compound & space group & system & theory & remark & result \\
\hline
orthorhombic Mg2ZnCdPt2O8 & Imm2 & - & HSE06 & - & calculated energy gap 2.71 eV \\
Nb2Al & P63/mmc & - & HSE06 & - & atomic volume 17.0 Å³ per atom \\
PtRh & Pmmn & - & r²SCAN+SOC & - & calculated energy gap 0.00 eV \\
tetragonal In2Al5As7 & I-4m2 & - & PET-OMat-S+D3(BJ) (machine-learned potential) & - & bulk modulus B_0 67 GPa \\
tetragonal Pb3Si11 & I-4m2 & - & HSE06 & - & calculated energy gap 0.00 eV \\
tetragonal ScAu2Sn & P4/mmm & - & r2SCAN & - & calculated energy gap 0.00 eV \\
monoclinic AgCdBi & C2/m & - & r2SCAN & - & lowest zone-center optical phonon frequency (negative if imaginary) 29.50 cm⁻¹ \\
tetragonal Hf2GaBi3 & P-4m2 & (001) biaxial strain, ε_∥ = -4.5%, ε_⊥ = 0 & r2SCAN & without LO-TO splitting & top zone-centre optical mode 213 cm⁻¹ \\
rhombohedral KYSSe & R3m & - & PBEsol & - & lowest zone-center optical phonon frequency (negative if imaginary) 103.9 cm⁻¹; mean electronic dielectric constant ε_∞ 5.372; direction-averaged n(0) 2.318; birefringence (n_e − n_o) -0.338 \\
hexagonal InSH & P-6m2 & - & rSCAN & - & atomic volume 14.4 Å³ per atom \\
monoclinic YAgSe2 & C2/m & (010) biaxial strain, ε_∥ = +1%, ε_⊥ = 0 & PBEsol & without LO-TO splitting & top zone-centre optical mode 197 cm⁻¹ \\
trigonal Ba4Ga3Si5 & P3m1 & - & MS-B86bl & - & E_form -0.41 eV per atom \\
orthorhombic CaCd2PdPt & Cmcm & in the CaMg2PdPt lattice & PBEsol & - & DOS within ~0.2 eV of E_F 0.358 states/eV per atom \\
trigonal Hf2TiS4Se2 & P3m1 & - & LDA & doubtful: it includes the strain energy of another functional's geometry & E_form -1.48 eV per atom \\
trigonal TiV2S4Se2 & P-3m1 & - & vdW-DF-cx & - & DOS within ~0.2 eV of E_F 0.400 states/eV per atom; spin polarization near the Fermi level 17.97 %; maximum atom-resolved spin moment 0.984 μB \\
tetragonal Sn2GeSi & I-42d & - & HSE06 & - & E_form 0.09 eV per atom \\
triclinic Pb3Sn3Se2S4 & P1 & - & HSE06 & - & calculated energy gap 0.76 eV \\
NbNi2 & P6/mmm & - & LDA & - & atomic volume 12.4 Å³ per atom \\
triclinic CuAgTe4O10 & P-1 & - & r²SCAN+D3(BJ) & - & bulk modulus B_0 45 GPa \\
tetragonal Cu2AuIn & P4/mmm & - & HISS & without LO-TO splitting & top zone-centre optical mode 183 cm⁻¹ \\
orthorhombic Sr2TaNO3 & Cmcm & biaxial ε_∥ = -3.6%, (010) plane & r2SCAN & - & lowest zone-center optical phonon frequency (negative if imaginary) 23.78 cm⁻¹ \\
MgSnN2 & I41/amd & - & HSE06 & - & bulk modulus B_0 177 GPa \\
orthorhombic Sc4BiSb3 & Cmmm & - & MACE-MPA-0 (machine-learned potential) & - & E_form -0.87 eV per atom \\
rhombohedral Hf2Pt2GeSn & R3m & - & r2SCAN & without LO-TO splitting & top zone-centre optical mode 190 cm⁻¹ \\